Simulation summary

When the gas-phase protolysis Mo((CH3)3CN)2(N(CH3)2)2 + CH3CH(CH3)OH → Mo(CH3CH(CH3)O)((CH3)3CN)2(N(CH3)2) + HN(CH3)2 is calculated with transition-state theory with Eckart tunneling on PW6B95-D3(BJ)//ωB97X-D3(BJ) (remark: the same calculation in ωB97M-V missed its lab check on rates), the log10 of the rate constant in cm³ molecule⁻¹ s⁻¹ (100 °C, high-pressure limit) is -18.9, the log10 of the rate constant in cm³ molecule⁻¹ s⁻¹ (200 °C, high-pressure limit) is -18.6, the log10 of the rate constant in cm³ molecule⁻¹ s⁻¹ (300 °C, high-pressure limit) is -18.4 and the log10 of the rate constant in cm³ molecule⁻¹ s⁻¹ (400 °C, high-pressure limit) is -18.2. We ran transition-state theory with Eckart tunneling on CCSD(T)//ωB97X-D3(BJ) on the gas-phase formation of WBrCl$_4$ and HCl from WCl$_5$ and HBr by protonolysis (remark: the same calculation in ωB97M-V missed its lab check on rates; strong spin-orbit coupling is left out; its basis overbinds saddles with such heavy atoms, so the barrier is probably too low) and found that its log10 of the rate constant in cm³ molecule⁻¹ s⁻¹ (100 °C, high-pressure limit) is -14.8, its log10 of the rate constant in cm³ molecule⁻¹ s⁻¹ (200 °C, high-pressure limit) is -14.4, its log10 of the rate constant in cm³ molecule⁻¹ s⁻¹ (300 °C, high-pressure limit) is -14.1 and its log10 of the rate constant in cm³ molecule⁻¹ s⁻¹ (400 °C, high-pressure limit) is -13.9. We ran transition-state theory with Eckart tunneling on PW6B95-D3(BJ)//ωB97X-D3(BJ) on the gas-phase protolysis WF6 + PH3 → W(PH2)F5 + HF (remark: the same calculation in ωB97M-V missed its lab check on rates) and found that its log10 of the rate constant in cm³ molecule⁻¹ s⁻¹ (100 °C, high-pressure limit) is -36.0, its log10 of the rate constant in cm³ molecule⁻¹ s⁻¹ (200 °C, high-pressure limit) is -31.2, its log10 of the rate constant in cm³ molecule⁻¹ s⁻¹ (300 °C, high-pressure limit) is -28.0 and its log10 of the rate constant in cm³ molecule⁻¹ s⁻¹ (400 °C, high-pressure limit) is -25.7. We ran transition-state theory with Eckart tunneling on PW6B95-D3(BJ)//ωB97X-D3(BJ) on the gas-phase abstraction Ru(CH3)Cp(CO)2 + CH3 → Ru(CH2)Cp(CO)2 + CH4 (remark: not checked against measurements) and found that its log10 of the rate constant in cm³ molecule⁻¹ s⁻¹ (100 °C, high-pressure limit) is -17.4, its log10 of the rate constant in cm³ molecule⁻¹ s⁻¹ (200 °C, high-pressure limit) is -16.7, its log10 of the rate constant in cm³ molecule⁻¹ s⁻¹ (300 °C, high-pressure limit) is -16.1 and its log10 of the rate constant in cm³ molecule⁻¹ s⁻¹ (400 °C, high-pressure limit) is -15.7. When the gas-phase oxidative addition of H$_2$O to MoBr$_4$ to form MoH(OH)Br$_4$ is calculated with transition-state theory with Eckart tunneling on ωB97M-V//ωB97X-D3(BJ) (remark: this method missed its lab check on rates; a lower saddle may exist; needs a change of spin, so may be far slower; another path, which needs no crossing of spins, may set the rate; may be far slower at low pressure), the log10 of the rate constant in cm³ molecule⁻¹ s⁻¹ (100 °C, singlet path, high-pressure limit) is -44.2, the log10 of the rate constant in cm³ molecule⁻¹ s⁻¹ (200 °C, singlet path, high-pressure limit) is -37.7, the log10 of the rate constant in cm³ molecule⁻¹ s⁻¹ (300 °C, singlet path, high-pressure limit) is -33.4 and the log10 of the rate constant in cm³ molecule⁻¹ s⁻¹ (400 °C, singlet path, high-pressure limit) is -30.3. We ran transition-state theory with Eckart tunneling on PW6B95-D3(BJ)//ωB97X-D3(BJ) on the gas-phase ligand exchange MoCp2Cl2 + Al(CH3)3 → Mo(CH3)Cp2Cl + Al(CH3)2Cl (remark: not checked against measurements; spin-contaminated; a far lower saddle may exist; another path may be far faster) and found that its log10 of the rate constant in cm³ molecule⁻¹ s⁻¹ (100 °C, high-pressure limit) is -19.7, its log10 of the rate constant in cm³ molecule⁻¹ s⁻¹ (200 °C, high-pressure limit) is -18.9, its log10 of the rate constant in cm³ molecule⁻¹ s⁻¹ (300 °C, high-pressure limit) is -18.3 and its log10 of the rate constant in cm³ molecule⁻¹ s⁻¹ (400 °C, high-pressure limit) is -17.9. When the gas-phase protolysis of dicarbonyl(cyclopentadienyl)rhodium(I) with CH$_3$CH$_2$OH to Rh(CH$_3$CH$_2$O)(CO)$_2$ + CpH is calculated with transition-state theory with Eckart tunneling on ωB97M-V//ωB97X-D3(BJ) (remark: this method missed its lab check on rates), the log10 of the rate constant in cm³ molecule⁻¹ s⁻¹ (100 °C, high-pressure limit) is -30.6, the log10 of the rate constant in cm³ molecule⁻¹ s⁻¹ (200 °C, high-pressure limit) is -27.1, the log10 of the rate constant in cm³ molecule⁻¹ s⁻¹ (300 °C, high-pressure limit) is -25.0 and the log10 of the rate constant in cm³ molecule⁻¹ s⁻¹ (400 °C, high-pressure limit) is -23.5. We ran transition-state theory with Eckart tunneling on r²SCAN-D4//ωB97X-D3(BJ) on the gas-phase formation of Ti(NH$_2$)$_2$Br$_2$ and HBr from Ti(NH$_2$)Br$_3$ and NH$_3$ by protonolysis (remark: the same calculation in ωB97M-V missed its lab check on rates) and found that its log10 of the rate constant in cm³ molecule⁻¹ s⁻¹ (100 °C, high-pressure limit) is -20.7, its log10 of the rate constant in cm³ molecule⁻¹ s⁻¹ (200 °C, high-pressure limit) is -19.2, its log10 of the rate constant in cm³ molecule⁻¹ s⁻¹ (300 °C, high-pressure limit) is -18.3 and its log10 of the rate constant in cm³ molecule⁻¹ s⁻¹ (400 °C, high-pressure limit) is -17.6. When the gas-phase formation of Ta(CH$_3$)$_3$(PH$_2$)Cl and HCl from Ta(CH$_3$)$_3$Cl$_2$ and PH$_3$ by protonolysis is calculated with transition-state theory with Eckart tunneling on ωB97M-V//ωB97X-D3(BJ) (remark: this method missed its lab check on rates), the log10 of the rate constant in cm³ molecule⁻¹ s⁻¹ (100 °C, high-pressure limit) is -34.2, the log10 of the rate constant in cm³ molecule⁻¹ s⁻¹ (200 °C, high-pressure limit) is -29.8, the log10 of the rate constant in cm³ molecule⁻¹ s⁻¹ (300 °C, high-pressure limit) is -26.8 and the log10 of the rate constant in cm³ molecule⁻¹ s⁻¹ (400 °C, high-pressure limit) is -24.7. We ran transition-state theory with Eckart tunneling on PBE0-D3(BJ)//ωB97X-D3(BJ) on the formation of RhH(SH)Cl3 from RhCl3 and H2S by gas-phase oxidative addition (remark: the same calculation in ωB97M-V missed its lab check on rates; a ground state's spin is unsure; needs a change of spin, so may be far slower; another path, which needs no crossing of spins, may set the rate; may be far slower at low pressure) and found that its log10 of the rate constant in cm³ molecule⁻¹ s⁻¹ (100 °C, triplet path, high-pressure limit) is -11.5, its log10 of the rate constant in cm³ molecule⁻¹ s⁻¹ (200 °C, triplet path, high-pressure limit) is -11.8, its log10 of the rate constant in cm³ molecule⁻¹ s⁻¹ (300 °C, triplet path, high-pressure limit) is -11.9 and its log10 of the rate constant in cm³ molecule⁻¹ s⁻¹ (400 °C, triplet path, high-pressure limit) is -12.0. We ran transition-state theory with Eckart tunneling on PBE0-D3(BJ)//ωB97X-D3(BJ) on the gas-phase formation of Zn(OH)$_2$ and C$_2$H$_6$ from Zn(C$_2$H$_5$)(OH) and H$_2$O by protonolysis (remark: the same calculation in ωB97M-V missed its lab check on rates) and found that its log10 of the rate constant in cm³ molecule⁻¹ s⁻¹ (100 °C, high-pressure limit) is -24.3, its log10 of the rate constant in cm³ molecule⁻¹ s⁻¹ (200 °C, high-pressure limit) is -22.2, its log10 of the rate constant in cm³ molecule⁻¹ s⁻¹ (300 °C, high-pressure limit) is -20.6 and its log10 of the rate constant in cm³ molecule⁻¹ s⁻¹ (400 °C, high-pressure limit) is -19.5. When the gas-phase insertion Pt(CH3)3Cp + SiHCl → Pt(SiHClCH3)(CH3)2Cp is calculated with transition-state theory with Eckart tunneling on ωB97M-V//ωB97X-D3(BJ) (remark: this method missed its lab check on rates; may be far slower at low pressure; another path may be far faster), the log10 of the rate constant in cm³ molecule⁻¹ s⁻¹ (100 °C, high-pressure limit) is -20.1, the log10 of the rate constant in cm³ molecule⁻¹ s⁻¹ (200 °C, high-pressure limit) is -19.2, the log10 of the rate constant in cm³ molecule⁻¹ s⁻¹ (300 °C, high-pressure limit) is -18.6 and the log10 of the rate constant in cm³ molecule⁻¹ s⁻¹ (400 °C, high-pressure limit) is -18.1.